Computed values

Within DFT (r2SCAN), Ca2S4Sn (Pbam) is found to have a calculated band gap of 1.14 eV. When Ca2S4Sn (orthorhombic) is measured, the band gap is 2.32 eV.

Pt substituting for Ti in Tl2InTiCl6 (R-3) (1 in 4) was studied in PBEsol+U (remark: doubtful), where its net spin moment of the cell equals 1.907 μB.

Within DFT (r2SCAN), Cu2O4ScY(11-20) (P-3m1) (8.4 Å film) is found to have a surface energy of 1.05 J/m2.

The (100) face of Be4B (tetraberyllium boride) (P4/nmm) (6.7 Å film) was studied in hybrid DFT (HSE06), where its work function equals 4.72 eV.

AgInSr3(001) (Cmcm) (8.5 Å film) was studied in hybrid DFT (HSE06) (remark: doubtful: it includes the strain energy of another functional's geometry), where its surface energy equals 0.48 J/m2.

Sn substituting for Cu in Ba2CuO3 (Immm) (1 in 5) was studied in AM05, where its density of states within about 0.4 eV of the Fermi level equals 0.163 states/eV per atom.

Within DFT-LDA, the Bi_Te defect in SnTe2 (tin ditelluride) (C2/m) (1 in 16) is found to have a density of states within about 0.4 eV of the Fermi level of 0.529 states/eV per atom.

The (110) surface of Co3Pt5 (P4/mmm) (7.6 Å film) was studied in hybrid DFT (HSE06), where its calculated band gap equals 0.00 eV.

Within hybrid DFT (HSE06), a neutral Cd-on-P antisite (next to 1 Ag, 3 Cd and 3 La) in LaAgCdP2 (P3m1) (30-atom cell) is found to have a calculated widest gap near the Fermi level of 0.357 eV and a calculated gap between filled and empty levels of 0.000 eV.

Within hybrid DFT (HSE06), the (101) surface of Hf4GeSi (P4/mcc) (10.2 Å film) (remark: doubtful: it includes the strain energy of another functional's geometry) is found to have a surface energy of 2.26 J/m2.

Be substituting for Ge in thortveitite-type Sc2Ge2O7 (C2/m) (1 in 6) was studied in DFT (PBEsol), where its net spin moment of the cell equals 2 μB and its largest spin moment on one atom equals 0.377 μB.

Within HSE06+D3(BJ), the Sb_Se defect in S7SeVW3 (P3m1) (1 in 4) (remark: doubtful: the run may have ended in a false, metastable or unconverged electronic or spin state) is found to have a spin polarisation near the Fermi level of 37.03 % and a net spin moment of the cell of 3.062 μB.

The La_Ni⁰ defect (site 3 of 3) in GaLa2Ni4Si3 (P-4m2) (30-atom cell) was studied in hybrid DFT (HSE06), where its density of states within about 0.4 eV of the Fermi level equals 0.454 states/eV per atom.

The Sn_Ge defect in CoGeNi3Si3 (R3) (1 in 4) was studied in hybrid DFT (HSE06), where its substitution energy equals 0.97 eV.

PSbSr2Zn (Ima2) was studied in DFT (r2SCAN), where its mean electron mass equals 0.59 m_e.

Within DFT (r2SCAN), Ru3Ti5(110) (P4/mmm) (8.6 Å film) is found to have a mean distance to the nearest neighbour of 2.541 Å, a distance between the film's outermost nuclei of 6.501 Å and a shortest distance between two atoms of 2.512 Å.

The Ti_Ga defect (site 1 of 2) in GaSe (gallium(II) selenide) (P-6m2) (1 in 16) was studied in r2SCAN+rVV10, where its net spin moment of the cell equals 1 μB and its largest spin moment on one atom equals 0.784 μB.

Ag3Zn3Ga2 (C2/m) was studied in DFT (PBEsol), where its bulk modulus equals 91 GPa.

Within DFT (PBEsol), Mg substituting for Mn in Hf2Mn3Fe (R-3m) (1 in 12) is found to have a substitution energy of 1.79 eV.

Within DFT-LDA, CdPbSnTe3(100) (Imm2) (8.8 Å film) is found to have a calculated band gap of 0.23 eV.

The Va_N⁰ defect (next to 1 Hf and 5 Ti) in HfN6NbTi4 (Pm) (24-atom cell) was studied in DFT (r2SCAN), where its density of states within about 0.4 eV of the Fermi level equals 0.393 states/eV per atom.

The Ra_K defect (site 1 of 2) in Cl4FrK3 (Cmmm) (1 in 12) was studied in hybrid DFT (HSE06), where its calculated widest gap near the Fermi level equals 5.620 eV and its calculated gap between filled and empty levels equals 0.000 eV.

Within vdW-DF, AlGeO3(10-10) (P-31m) (12.6 Å film) is found to have an electron affinity of 3.57 eV.

Eu5Pd2(001) (C2/c) (11.4 Å film) was studied in DFT (PBEsol), where its surface energy equals 0.85 J/m2.